{"formula": "La₃Rh₂Ge₃", "sg": "Cmcm, No. 63", "xc": "DFT (r2SCAN)", "imaginary dielectric function ε_2 (interband only) at 3 eV": 12, "imaginary dielectric function ε_2 (interband only) at 5 eV": 8.4}
{"formula": "Mg3Ta6O11", "sg": "P-3m1", "xc": "hybrid DFT (HSE06)", "calculated lowest direct bandgap [eV]": 1.72, "bandgap calculated with spin–orbit coupling (SOC) [eV]": 1.17, "calculated min. direct gap (incl. SOC) [eV]": 1.67}
{"formula": "RbCaNpBr₆", "sg": "P3̄1c, No. 163", "xc": "hybrid DFT (HSE06)", "calculated band gap [eV]": 3.79}
{"formula": "K₄Np₃TiS₈", "sg": "R3̄m, No. 166", "xc": "hybrid DFT (HSE06)", "calculated band gap [eV]": 0.93}
{"formula": "Cs₂PbTa₂O₇", "sg": "Imm2, No. 44", "xc": "DFT (r2SCAN)", "effective mass of electrons [m₀]": 0.85}
{"formula": "Y₂CuSi₃", "sg": "Imm2, No. 44", "xc": "DFT (r2SCAN)", "ω_p [eV]": 3.84, "rms band velocity at the Fermi level [×10⁵ m/s]": 5.74, "product of electrical resistivity ρ and carrier mean free path λ [×10⁻¹⁶ Ω m²]": 20.5, "lowest Drude plasma frequency [eV]": 3.21, "maximum Drude plasma frequency [eV]": 4.29, "ρλ product along the best axis [×10⁻¹⁶ Ω m²]": 15.5}
{"formula": "La5AlS4", "sg": "I4/m", "xc": "r2SCAN+rVV10", "average Bader volume per La atom [Å³]": 23.6, "average Bader volume per Al atom [Å³]": 34.3, "average Bader volume per S atom [Å³]": 28.7}
{"formula": "Y₂Co₃P₄", "sg": "P4̄m2, No. 115", "xc": "DFT (r2SCAN)", "unscreened free-carrier plasma energy ħω_p [eV]": 3.23, "unscreened plasma energy (minimum over polarisation directions) [eV]": 3.12, "lowest plasmon energy ħω_pl [eV]": 18.87, "solar absorptance α_s (opaque) [%]": 50, "luminous transmittance T_lum for a 10 nm thin film [%]": 32, "width of the photon-energy range with hyperbolic dispersion [eV]": 0.00}